Within DD-RSH-CAM, titanium in an interstitial position in alpha-GeSe [Pnma] (remark: this charge state isn't settled) is found to have a nearest-neighbour Ti–Se distance, charge state +3 of 2.53 Å, a nearest-neighbour Ti–Se distance, charge state +2 of 2.48 Å and a nearest-neighbour Ti–Se distance, charge state 0 of 2.61 Å.
Titanium in an interstitial position in gamma-InSe [R3m] was studied in DFT-HSE06 (remark: this charge state isn't settled), where its nearest-neighbour Ti–Se distance, charge state +2 equals 2.74 Å.
Titanium in an interstitial position in zinc blende ZnSe [F-43m] was studied in DFT-HSE06, where its nearest-neighbour Ti–Se distance, charge state +3 equals 2.44 Å, its nearest-neighbour Ti–Zn distance, charge state +2 equals 2.71 Å and its nearest-neighbour Ti–Zn distance, charge state +1 equals 2.66 Å.